DFT results

La1 Mg2 Ni9 [R-3m]
functional: DFT-r2SCAN
per-axis rms displacement of La atoms from equilibrium at 298 K: 0.080 Å
per-axis rms displacement of Mg atoms from equilibrium at 298 K: 0.089 Å
per-axis rms displacement of Ni atoms from equilibrium at 298 K: 0.078 Å

YCr(BO3)2 [R-3]
functional: r2SCAN+U
per-axis rms displacement of Y atoms from equilibrium at 298 K: 0.071 Å
per-axis rms displacement of Cr atoms from equilibrium at 298 K: 0.057 Å
per-axis rms displacement of B atoms from equilibrium at 298 K: 0.068 Å
per-axis rms displacement of O atoms from equilibrium at 298 K: 0.078 Å

Be1 O1 [P63/m]
functional: DFT-r2SCAN
per-axis rms displacement of Be atoms from equilibrium at 298 K: 0.069 Å
per-axis rms displacement of O atoms from equilibrium at 298 K: 0.062 Å

Ge1 In4 Sb2 Te1 [I-42m]
functional: r2SCAN+rVV10
per-axis rms displacement of In atoms from equilibrium at 298 K: 0.129 Å
per-axis rms displacement of Ge atoms from equilibrium at 298 K: 0.121 Å
per-axis rms displacement of Sb atoms from equilibrium at 298 K: 0.118 Å
per-axis rms displacement of Te atoms from equilibrium at 298 K: 0.114 Å

Mg5Al7O16 [P2/m]
functional: DFT-r2SCAN
per-axis rms displacement of Mg atoms from equilibrium at 298 K: 0.067 Å
per-axis rms displacement of Al atoms from equilibrium at 298 K: 0.062 Å
per-axis rms displacement of O atoms from equilibrium at 298 K: 0.066 Å

F9 Sb1 Sn3 [Pbcm]
functional: DFT-r2SCAN
per-axis rms displacement of Sn atoms from equilibrium at 298 K: 0.143 Å
per-axis rms displacement of Sb atoms from equilibrium at 298 K: 0.133 Å
per-axis rms displacement of F atoms from equilibrium at 298 K: 0.191 Å

Nd1 Se2 [P21/c]
functional: r2SCAN+rVV10
per-axis rms displacement of Nd atoms from equilibrium at 298 K: 0.088 Å
per-axis rms displacement of Se atoms from equilibrium at 298 K: 0.092 Å

Na1 Se2 V1 [R-3m]
functional: DFT-r2SCAN
per-axis rms displacement of Na atoms from equilibrium at 298 K: 0.132 Å
per-axis rms displacement of V atoms from equilibrium at 298 K: 0.098 Å
per-axis rms displacement of Se atoms from equilibrium at 298 K: 0.092 Å

Ca1 Mg6 O8 Zn1 [P4/mmm]
functional: DFT-r2SCAN
per-axis rms displacement of Ca atoms from equilibrium at 298 K: 0.057 Å
per-axis rms displacement of Mg atoms from equilibrium at 298 K: 0.070 Å
per-axis rms displacement of Zn atoms from equilibrium at 298 K: 0.069 Å
per-axis rms displacement of O atoms from equilibrium at 298 K: 0.070 Å

Ca8 N4 Pt1 [F-43m]
functional: DFT-r2SCAN
per-axis rms displacement of Ca atoms from equilibrium at 298 K: 0.117 Å
per-axis rms displacement of Pt atoms from equilibrium at 298 K: 0.161 Å
per-axis rms displacement of N atoms from equilibrium at 298 K: 0.114 Å

Al1 Cr1 O6 Sb1 [P42nm]
functional: r2SCAN+U
per-axis rms displacement of Al atoms from equilibrium at 298 K: 0.059 Å
per-axis rms displacement of Cr atoms from equilibrium at 298 K: 0.052 Å
per-axis rms displacement of Sb atoms from equilibrium at 298 K: 0.049 Å
per-axis rms displacement of O atoms from equilibrium at 298 K: 0.066 Å

Al2 Co1 Y1 [Cmcm]
functional: DFT-r2SCAN
per-axis rms displacement of Y atoms from equilibrium at 298 K: 0.083 Å
per-axis rms displacement of Co atoms from equilibrium at 298 K: 0.077 Å
per-axis rms displacement of Al atoms from equilibrium at 298 K: 0.082 Å

Mn2 S4 Sr1 [Fdd2]
functional: DFT-r2SCAN
per-axis rms displacement of Sr atoms from equilibrium at 298 K: 0.113 Å
per-axis rms displacement of Mn atoms from equilibrium at 298 K: 0.104 Å
per-axis rms displacement of S atoms from equilibrium at 298 K: 0.109 Å

Ca1 Ir2 P2 [P3221]
functional: DFT-r2SCAN
per-axis rms displacement of Ca atoms from equilibrium at 298 K: 0.097 Å
per-axis rms displacement of Ir atoms from equilibrium at 298 K: 0.066 Å
per-axis rms displacement of P atoms from equilibrium at 298 K: 0.070 Å

Be2 Ca1 N2 [I4/mcm]
functional: DFT-r2SCAN
per-axis rms displacement of Ca atoms from equilibrium at 298 K: 0.082 Å
per-axis rms displacement of Be atoms from equilibrium at 298 K: 0.076 Å
per-axis rms displacement of N atoms from equilibrium at 298 K: 0.082 Å

BiFeO3 [C2/c]
functional: r2SCAN+U
per-axis rms displacement of Bi atoms from equilibrium at 298 K: 0.084 Å
per-axis rms displacement of Fe atoms from equilibrium at 298 K: 0.071 Å
per-axis rms displacement of O atoms from equilibrium at 298 K: 0.096 Å

Nd2 O6 W1 [P212121]
functional: DFT-r2SCAN
per-axis rms displacement of Nd atoms from equilibrium at 298 K: 0.071 Å
per-axis rms displacement of W atoms from equilibrium at 298 K: 0.063 Å
per-axis rms displacement of O atoms from equilibrium at 298 K: 0.089 Å

Nb5Ge3B [P63/mcm]
functional: DFT-r2SCAN
per-axis rms displacement of Nb atoms from equilibrium at 298 K: 0.058 Å
per-axis rms displacement of Ge atoms from equilibrium at 298 K: 0.063 Å
per-axis rms displacement of B atoms from equilibrium at 298 K: 0.073 Å

Ca6 H1 N1 Sn2 [Fm-3m]
functional: DFT-r2SCAN
per-axis rms displacement of Ca atoms from equilibrium at 298 K: 0.110 Å
per-axis rms displacement of Sn atoms from equilibrium at 298 K: 0.094 Å
per-axis rms displacement of N atoms from equilibrium at 298 K: 0.085 Å
per-axis rms displacement of H atoms from equilibrium at 298 K: 0.164 Å

Ba2SrF8 [C2/m]
functional: DFT-r2SCAN
per-axis rms displacement of Ba atoms from equilibrium at 298 K: 0.097 Å
per-axis rms displacement of Sr atoms from equilibrium at 298 K: 0.103 Å
per-axis rms displacement of F atoms from equilibrium at 298 K: 0.130 Å

Ba3 Fe2 O9 Rh1 [P63mc]
functional: r2SCAN+U
per-axis rms displacement of Ba atoms from equilibrium at 298 K: 0.081 Å
per-axis rms displacement of Fe atoms from equilibrium at 298 K: 0.067 Å
per-axis rms displacement of Rh atoms from equilibrium at 298 K: 0.059 Å
per-axis rms displacement of O atoms from equilibrium at 298 K: 0.088 Å

TbCu(SO4)(OH)3 [Pnma]
functional: DFT-r2SCAN
per-axis rms displacement of Tb atoms from equilibrium at 298 K: 0.074 Å
per-axis rms displacement of Cu atoms from equilibrium at 298 K: 0.097 Å
per-axis rms displacement of H atoms from equilibrium at 298 K: 0.160 Å
per-axis rms displacement of S atoms from equilibrium at 298 K: 0.083 Å
per-axis rms displacement of O atoms from equilibrium at 298 K: 0.118 Å

beta-NaHSO4
functional: DFT-r2SCAN
per-axis rms displacement of Na atoms from equilibrium at 298 K: 0.137 Å
per-axis rms displacement of H atoms from equilibrium at 298 K: 0.175 Å
per-axis rms displacement of S atoms from equilibrium at 298 K: 0.111 Å
per-axis rms displacement of O atoms from equilibrium at 298 K: 0.141 Å

Ba2 H6 Os1 [Fm-3m]
functional: DFT-r2SCAN
per-axis rms displacement of Ba atoms from equilibrium at 298 K: 0.101 Å
per-axis rms displacement of Os atoms from equilibrium at 298 K: 0.086 Å
per-axis rms displacement of H atoms from equilibrium at 298 K: 0.165 Å